Calculated properties

wolframite-type scandium tantalate was studied in HSE06 hybrid DFT, where its theoretical electronic band gap equals 5.78 eV.

Hf3Ti3CoSeS in P-6 (+1.6% (0001) biaxial strain, out-of-plane dimension fixed) was studied in PBEsol+DMFT, where its theoretical electronic band gap equals 0.00 eV.

ordered Ga0.5Al0.5Se in I4/mcm ((001) plane strained biaxially by +0.5%) was studied in DFT-LDA (remark: doubtful: the gap is so narrow that the bands may be crossed or inverted), where its theoretical electronic band gap equals 0.12 eV.

Mg6MnAs2 in P-62m (+0.75% strain applied along the [0001] axis) was studied in PBEsol+DMFT, where its theoretical electronic band gap equals 0.00 eV.

Within GGA-PBEsol, CsHgAs3O6 in R3 is found to have a theoretical electronic band gap of 1.51 eV.

Within rVV10, C16H8Br8GaS4Se8 in C2/c (-1% uniaxial strain along [001]) is found to have a theoretical electronic band gap of 0.00 eV.

pyrochlore Y2Mo2O7 ((001) plane strained biaxially by -1%) was studied in PBEsol+DMFT, where its theoretical electronic band gap equals 0.00 eV.

Within PBEsol+SOC, MnPt6In in P4/mmm is found to have a theoretical electronic band gap of 0.00 eV.

Within r2SCAN meta-GGA, Ba2LuRuO6 in P4/mmm (at the lattice parameters of Sr2LuRuO6) is found to have a theoretical electronic band gap of 0.00 eV.

AgTeS2 in Pmn21 (+2% (010) biaxial strain, out-of-plane dimension fixed) was studied in r2SCAN meta-GGA, where its theoretical electronic band gap equals 0.00 eV.

Au2NiSn in R3m was studied in HISS, where its theoretical electronic band gap equals 0.00 eV.

VTi5C6 in C2/m was studied in TM, where its theoretical electronic band gap equals 0.00 eV.